{"compound": "wurtzite GaN", "space_group": "P63mc", "system": "B on Ga's site, charge 0, C3v symmetry, local vibrational mode: the highest of 4, 2-fold degenerate", "method": "r2SCAN", "remark": "may lie within the host's longitudinal optical band", "change in harmonic wavenumber when the defect's boron-11 atom is replaced by boron-10 [cm^-1]": 14.7}
{"compound": "Br2La2P", "space_group": "P-3m1", "system": "r2SCAN-relaxed structure", "method": "r2SCAN+SOC + Boltzmann transport with a constant relaxation time", "remark": "the same calculation in r2SCAN missed its lab check on Hall coefficients for a constant mean free path; without dispersion, so weakly bound layers or chains may lie too far apart; so anisotropic that a polycrystal's value can lie far from the mean; numerically unsure, as it hardly conducts in one direction", "low-field Hall coefficient R_0 for H ∥ a at T = 295 K [×10⁻¹⁰ m³/C]": -8.56, "R_H (ordinary, B → 0, B ∥ c, T = 295 K, negative if electron-like) [×10⁻¹⁰ m³/C]": -7.66, "ordinary Hall coefficient R_0 in the weak-field limit at 295 K, averaged over directions (negative for electron-like carriers) [×10⁻¹⁰ m³/C]": -8.26}
{"compound": "reaction 5/2 AlH3(N(CH3)3)(g) + 1/3 [MoF5]3(g) → Mo(s) + 5/2 AlHF2(g) + 5/2 N(CH3)3(g) + 5/2 H2(g)", "method": "ωB97M-V with measured sublimation enthalpies", "remark": "this method missed its lab check", "enthalpy change of the reaction at 298 K [eV]": -5.16}
{"compound": "diamond cubic Si", "space_group": "Fd-3m", "system": "Sb on Si's site next to Zn on Si's site, charge 0, spin 1/2, about Cs symmetry, nucleus: Si with 4 Si at 2.35 to 2.36 Å, 3.79 Å from the atom with the most spin, mean of 2 alike, the higher in isotropic coupling's size of 2 such", "method": "DD-PBE0 on HSE06 geometries", "remark": "probably depends on the cell's size; the isotropic part lacks core polarization", "isotropic hyperfine constant a(²⁹Si) [MHz]": -5.31, "anisotropic HF interaction constant b for ²⁹Si (defined by A∥ = a + 2b) [MHz]": -2.70}
{"compound": "ferroelectric orthorhombic hafnium dioxide", "system": "C at the Hf position (C_Hf)", "method": "DD-RSH-CAM", "remark": "a charge may not be stable; the carriers may be the host's own", "transition level ε(4+/3+) measured from the VBM [eV]": 1.29, "transition level ε(4+/3+) measured down from the CBM [eV]": 5.81, "transition level ε(3+/2+) measured from the VBM [eV]": 1.44, "transition level ε(3+/2+) measured down from the CBM [eV]": 5.67, "transition level ε(2+/+) measured from the VBM [eV]": 1.56, "transition level ε(2+/+) measured down from the CBM [eV]": 5.54}
{"compound": "Al(Me-amd)(CH3) adsorbed on Al-terminated θ-CuAl2(001) precovered with 8.2 N per nm²", "system": "1.46 nm² cell, Me-amd: N,N'-dimethylacetamidinate", "method": "rev-vdW-DF2", "remark": "this method missed its lab check on clean surfaces; the surface itself rearranges; the search may have missed a lower arrangement of the layer; may include a further rebuilding of the surface", "E_form using solid Al and CH4, NH3 and H2 gases as references [eV]": 1.69}
{"compound": "transition state of the gas-phase ligand metathesis of SiCl4 with AlH(CH3)2 yielding SiHCl3 and Al(CH3)2Cl", "system": "singlet channel, step 2 out of 2", "method": "ωB97X-D3(BJ)", "r_Al–Cl (bond formed during the reaction) [Å]": 2.25, "Mayer bond order (MBO) of the Al–Cl bond created during the reaction": 0.68}
{"compound": "amorphous Ga-Zn oxide (Ga:Zn = 2:1)", "system": "O atom (neighbours Ga at 1.96 Å (which has 4 O), Ga at 2.00 Å (3 O), Ga at 2.11 Å (4 O), Ga at 2.14 Å (5 O); 3.16 Å from the defect) at an O vacancy holding one H (charge 0; as H on metal; the missing O was bonded to 2 Ga and 2 Zn; nearest metals Zn at 1.7 Å, Ga at 2.1 Å, Zn at 2.4 Å, Ga at 2.5 Å and Ga at 3.5 Å)", "method": "r2SCAN", "remark": "not checked against measurements; a learned potential made the glass; this form is never the stable one in HSE06", "¹⁷O isotropic hyperfine coupling constant [MHz]": -152, "oxygen-17 principal hyperfine parameter A of smallest magnitude [MHz]": -135, "¹⁷O HFC tensor principal value of intermediate magnitude [MHz]": -136, "¹⁷O hyperfine principal value (largest in magnitude) [MHz]": -185}
{"compound": "ordered Hf0.5Zr0.5O2", "space_group": "Pc", "system": "C–vacancy complex (C_O–V_O), atomically ordered alloy, global-minimum geometry for each charge state q", "method": "DD-r2SCAN", "remark": "not checked against measurements", "min eig(P_ij), elastic dipole tensor, q = +2, E_F − E_VBM = 0 (positive for expansion) [eV]": 1.1, "intermediate principal double-force moment of the defect (elastic dipole, positive = expansive), charge +2, Fermi level at the top of the valence band [eV]": 5.6, "highest principal component of the elastic dipole tensor, P_max (charge state +2, Fermi level at the valence band maximum, positive for expansion of the host) [eV]": 7.6}
{"compound": "HfO2 with the monoclinic P21/c structure and 6.25% cationic substitution by Si", "system": "lattice-matched to the polar phase's (111) plane under 0% biaxial strain, own minimum-energy orientation, cation disorder from a single Hf30Si2O64 SQS", "method": "r2SCAN", "remark": "not checked against measurements; the monoclinic phase is strongly distorted", "shortest axis of the pseudocubic unit cell [Å]": 5.028, "length of the middle pseudocubic axis [Å]": 5.166, "long-axis lattice parameter of the pseudocubic cell [Å]": 5.409}
{"compound": "clean tungsten (110) surface", "system": "reaction [C2H3O2]* + MoCl5 → Cl* + [C2H3O2]MoCl4* at a full inhibitor layer of acetic acid (bound by AcOH → C2H3O2* + ½ H2; 7.4 per nm²), less one molecule per cell,, 1.48 nm² supercell, gas pressure 10 Pa", "method": "transition-state theory on optB88-vdW//r2SCAN+rVV10", "remark": "not checked against measurements; an upper limit; each molecule is taken to wait as the bound ion; from a constrained structure, not a true saddle; the adsorbed precursor is ionized, so this holds only at about one per cell; the true top may be higher; with estimated vibrations", "log10 of the first-order rate constant for reaction of the adsorbed species, in s⁻¹, at 400 °C": -12.1}
{"compound": "Si-terminated hexagonal MoSi2(10-11) with adsorbed PH", "method": "rev-vdW-DF2", "nearest surface Si distance from adsorbate P [Å]": 2.32, "nearest surface Mo distance from adsorbate P [Å]": 2.47, "r(P–H) within the adsorbate [Å]": 1.44}
{"compound": "Al(CH3CH(CH2)CH3)2Cp adsorbed on the Al/Sc-terminated Al3Sc(111) surface", "method": "r2SCAN+rVV10//rev-vdW-DF2", "remark": "the same calculation in rev-vdW-DF2 missed its lab check on binding energies", "ΔG of adsorption at 200 °C and a pressure of 10 Pa, harmonic adsorbate model [eV]": -0.09, "ΔG of adsorption at 300 °C and a pressure of 10 Pa, harmonic adsorbate model [eV]": 0.22, "ΔG of adsorption at 400 °C and a pressure of 10 Pa, harmonic adsorbate model [eV]": 0.53}
{"compound": "tantalum mononitride", "space_group": "P-6m2", "system": "WC prototype, fully relaxed shear in the (11-22)[11-2-3] slip system", "method": "r2SCAN", "remark": "not checked against measurements", "engineering shear strain γ at the ideal shear strength [%]": 24.5}
{"compound": "AlN(10-10) with each surface Al terminated by one F and each surface N by one H", "system": "etch step *AlF + HF(g) → *AlF-F + H (on 1 N) (HF splitting its H-F bond), simulation cell of 0.93 nm²", "method": "r2SCAN+rVV10", "position of the slab's highest filled level prior to reaction, with the vacuum level set to zero [eV]": -8.55, "vacuum-aligned LUMO level of the starting slab [eV]": -3.28, "dipole change Δμ per cell along the outward surface normal (adsorbed-product state minus starting surface) [e Å]": 0.03}
{"compound": "amorphous InGaZnO4 of low density (4.75 g/cm³)", "system": "Ga atom (bonded to 4 O at 1.81 to 1.89 Å) (the 3rd highest in coupling of 4 such), defect-free, quenched sample 8", "method": "LAK on r2SCAN geometries", "remark": "such values missed their lab check; a learned potential made the glass; the sign means little, as η is near 1", "⁷¹Ga NMR quadrupolar coupling parameter C_Q [MHz]": 9.5}